First-principles data

ordered In$_{0.5}$Ga$_{0.5}$Sb [Cm, #8], Pb-on-Ga substitution (6-fold site), site fraction 1/8 | r2SCAN | unit-cell edge length a 6.593 angstrom | b 5.645 angstrom | c-axis length 11.21 angstrom | mean dopant–neighbour distance over the 6 closest atoms 3.170 angstrom | relative change in volume per atom 1.956 %
Si$_3$Ge$_2$Sn [Cm, #8] | r2SCAN | unit-cell edge length a 17.60 angstrom | b 4.029 angstrom | c-axis length 8.066 angstrom | density 4.157 g/cc | mean nearest-neighbour distance 2.424 angstrom | conventional unit-cell parameter β 103.5 deg
rock-salt LiBr [Fm$\bar{3}$m, #225] | PBEsol | unit-cell edge length a 5.411 angstrom | density 3.641 g/cc | mean nearest-neighbour distance 2.706 angstrom | mean bond length at the Br site for 6-fold coordination 2.706 angstrom [measured: a = 5.501 Å (NaCl structure, 299 K), density 3.47 g/cm³ (single crystal, 298 K)]
mitrofanovite Pt$_3$Te$_4$ [R$\bar{3}$m, #166], Br-on-Te substitution (site 2 of 2), site fraction 1/16 | PBE+D3(BJ) | unit-cell edge length a 3.992 angstrom | c-axis length 34.97 angstrom | mean dopant–neighbour distance over the 3 closest atoms 2.735 angstrom | relative change in volume per atom -0.083 %
Cd$_3$Hg$_3$Se$_5$Te [P3m1, #156] | r2SCAN | unit-cell edge length a 4.407 angstrom | c-axis length 21.61 angstrom
B$_2$Te$_5$ [I4/m, #87] | PBE | unit-cell edge length a 7.981 angstrom | c-axis length 6.162 angstrom | density 5.582 g/cc | mean nearest-neighbour distance 2.399 angstrom | shortest nearest-neighbor distance 2.289 angstrom
SnSSe [P6$_3$mc, #186], ε$_{biaxial}$ = +0.75%, strain plane (0001) in the ordered-cell basis | PBE+D3(BJ) | unit-cell edge length a 3.779 angstrom | c-axis length 11.84 angstrom
AgCl [R$\bar{3}$m, #166], Cd-on-Ag substitution, doped with 25% cadmium and biaxially strained by +2.4% in the (111) plane | PBEsol | unit-cell edge length a 3.942 angstrom | c-axis length 9.522 angstrom | mean dopant–neighbour distance over the 6 closest atoms 2.775 angstrom | relative change in volume per atom 5.349 %